Computed values

PET-OMat-S (machine-learned potential) gives Ba3Au2Ge4 [C2/m, #12] a Hill-averaged shear modulus G_H of 25.21 GPa, a Hill-averaged Young's modulus of 63.90 GPa, a Poisson's ratio ν_H in the Hill approximation of 0.268, a speed of sound (longitudinal, polycrystalline) of 3.360 km s⁻¹, a transverse elastic wave velocity in the polycrystal of 1.893 km s⁻¹ and a Debye temperature derived from elastic moduli of 204.6 K.
DFT-r2SCAN predicts that a neutral Na vacancy (2-fold site) in RbNa5As2 [Immm] (32-atom cell) has an average outward displacement of the defect's nearest neighbors of 0.106 Å and a max. displacement of host atoms of 0.115 Å.
DFT-HSE06 gives the Fe_Mo defect (site 2 of 2) in Zn3Mo2O9 [P21/m, #11] (sublattice concentration 1/4) a calculated largest E_g near the Fermi energy of 2.706 eV, a calculated energy of the lowest unoccupied state relative to the highest occupied state of 2.706 eV, a net μ_spin per cell of 2 μB and a largest local magnetic moment (spin contribution) of 1.542 μB.
DFT-r2SCAN predicts that a (100) film of LaAuInGa2 (about 9 Å thick ({100} on the underlying tetragonal axes)) has a calculated electronic band gap of 0.00 eV.
r²SCAN+SOC gives CuAl3 [I4/mmm, #139] an electronic density of states near the Fermi level (within about 0.4 eV) of 0.354 states/eV per atom.
DFT-HSE06 gives a neutral O vacancy in Sr2YAsO6 [R-3] (30-atom cell, from the pure elements) (remark: doubtful: it includes the strain energy of another functional's geometry) a ΔE_f of 4.52 eV.
r²SCAN+D3(BJ)+SOC predicts that the (10-10) surface of Cs2KI3 [P-3m1] (13.6 Å film) has an ionization potential (IP) of 5.31 eV.
PBEsol+DMFT predicts that Fe3CoPtNi3 [Fmmm] has a largest screened d-shell local moment in the paramagnetic phase of 2.343 μB and a largest instantaneous d-electron local moment of 2.648 μB.